First-principles data

At the transition-state theory on optB88-vdW//r2SCAN+rVV10 level, the reaction CH3S* → CH3* + S* at a full inhibitor layer of methanethiol (bound by MeSH → CH3S* + ½ H2; 7.8 per nm²) on clean Mo(110) (1.54 nm² cell) (remark: r2SCAN+rVV10 missed its lab check on layers' densities and losses; the products may lie far above their lowest places) shows a log10 of the reverse rate constant in s⁻¹ at 250 °C of 5.2. According to transition-state theory on HSE06-D3(BJ)//r2SCAN+rVV10, the reaction O-H* + Hf(NEtMe)4 → O-Hf(NEtMe)3* + HNEtMe (Hf(NEtMe)4 = tetrakis(ethylmethylamido)hafnium) on (0001) surface of wurtzite CoO bearing 5.7 bridging OH groups per square nanometre, representing cobalt native oxide (1.40 nm² cell, gas at 10 Pa) (remark: r2SCAN+rVV10 missed its lab check on sticking probabilities) has a log10 of the reverse rate constant in s⁻¹ at 250 °C of 4.8 and a log10 of the reaction probability per surface collision at 250 °C of 0.0.